With GW (G0W0@HSE06), we obtain for Ge3SeTe2 (I4/mmm) a median energy of the optical transitions of 1.316 eV.
Calculations on V3Co (Pm-3n) (+2% biaxial strain in the (110) plane) with DFT-LDA yield a density of states within about 0.2 eV of the Fermi level of 0.851 states/eV per atom.
Calculations on monoclinic Pb3Be3S2Se4 (Cm, No. 8) with PBEsol+D3(BJ) yield an electron effective mass of 0.59 electron masses.
Calculations on tetragonal CaSb2O4 (I4/mmm, No. 139) with r2SCAN meta-GGA yield a density of 5.452 g/cm³, a mean distance to the nearest neighbour of 2.119 Å, a lattice constant a of 3.247 Å, a lattice constant c of 20.09 Å and a mean distance from the Sb site to its 6 nearest neighbours of 2.397 Å.
Calculations on monoclinic I2Br (C2, No. 5) with GLLB-SC yield a calculated band gap of 2.2 eV.
With rev-vdW-DF2, we obtain for monoclinic InSH (Pm, No. 6) (uniaxial strain ε = -2% along [001]) an electron effective mass of 0.32 electron masses.
With HSE06 hybrid DFT, we obtain for tetragonal MnAu5Sb (P4/mmm, No. 123) (remark: doubtful: it includes the strain energy of another functional's geometry) a formation energy of -0.1 eV per atom.
With HSE06 hybrid DFT, we obtain for MnP-type zirconium monotelluride ([010]–[001] shear strain: +1.5%) a density of states within about 0.2 eV of the Fermi level of 0.292 states/eV per atom.
Calculations on tetragonal LuOs2Ge2 (I4/mmm, No. 139) with DFT (PBEsol) yield an elastic constant C33 of 260.2 GPa, an elastic constant C44 of 58.35 GPa, a Poisson's ratio (Hill average) of 0.346, a longitudinal speed of sound in a polycrystal of 4.269 km/s, a transverse speed of sound in a polycrystal of 2.072 km/s and an elastic Debye temperature of 268.9 K.
With r2SCAN meta-GGA, we obtain for tetragonal FeNi2Ga (P4/mmm, No. 123) (remark: doubtful) a volume of 12 Å³ per atom.
Calculations on CsHgAs3O6 (R3) with HSE06@PBE yield a calculated band gap of 2.7 eV.
Calculations on trigonal HfNbCSi (P-3m1, No. 164) with SOGGA yield a volume of 14 Å³ per atom.